{"formula": "trigonal lithium thallium thorium chloride (LiTlThCl6)", "sg": "P-31c, No. 163", "xc": "r2SCAN+rVV10", "mean net atomic charge of Li from Bader analysis [e]": 0.92, "mean net atomic charge of Tl from Bader analysis [e]": 0.79, "mean net atomic charge of Th from Bader analysis [e]": 2.62, "mean net atomic charge of Cl from Bader analysis [e]": -0.72}
{"formula": "monoclinic Y4MgFe intermetallic", "sg": "C2/m, No. 12", "xc": "DFT-r2SCAN", "Fermi-level DOS projected onto Y 4d orbitals (per eV per Y atom)": 1.02, "Fermi-level DOS projected onto Fe 3d orbitals (per eV per Fe atom)": 0.67}
{"formula": "tetragonal Mn2Ni9Bi intermetallic", "sg": "P4/mmm, No. 123", "xc": "DFT-r2SCAN", "11 component of the elastic stiffness tensor in Voigt notation [GPa]": 250, "12 component of the elastic stiffness tensor in Voigt notation [GPa]": 136, "13 component of the elastic stiffness tensor in Voigt notation [GPa]": 136, "33 component of the elastic stiffness tensor in Voigt notation [GPa]": 231, "44 component of the elastic stiffness tensor in Voigt notation [GPa]": 97.7, "66 component of the elastic stiffness tensor in Voigt notation [GPa]": 112}
{"formula": "triclinic C12H26N8O10Pt", "sg": "P-1, No. 2", "xc": "r2SCAN+rVV10", "45 component of the elastic stiffness tensor in Voigt notation [GPa]": 1.2, "46 component of the elastic stiffness tensor in Voigt notation [GPa]": -1.1, "56 component of the elastic stiffness tensor in Voigt notation [GPa]": 0.0}
{"formula": "monoclinic BaPt2In3 intermetallic", "sg": "C2/m, No. 12", "xc": "DFT-r2SCAN", "product of resistivity and electron mean free path along the least favourable axis [×10⁻¹⁶ Ω m²]": 60.5}
{"formula": "orthorhombic rubidium sodium indium oxide (Rb2Na3InO4)", "sg": "Pnnm, No. 58", "xc": "DFT-r2SCAN", "principal component of the electric field gradient at the indium site [×10²¹ V/m²]": 3.66, "EFG asymmetry parameter η at the In site": 0.98, "unsigned quadrupole coupling constant (QCC) of In [MHz]": 68.2, "maximum indium nuclear quadrupole resonance (NQR) frequency [MHz]": 10.4}
{"formula": "Cs2RbSeF", "sg": "P4/mmm", "xc": "r2SCAN+rVV10 shifted to the HSE06 gap", "direct-transition absorption onset at α = 1 × 10⁴ cm⁻¹ [eV]": 2.92, "calculated absorption onset relative to the band gap [eV]": 0.16, "direct-transition absorption onset at α = 10 × 10⁴ cm⁻¹ [eV]": 3.79, "direct contribution to the absorption coefficient at 589 nm [per μm]": 0.00, "ideal solar cell efficiency η (thickness L = 0.5 μm, direct absorption) [%]": 5.3}
{"formula": "MgBe2F6", "sg": "C2/c", "xc": "r2SCAN + SOC", "r2SCAN+SOC band gap [eV]": 8.89}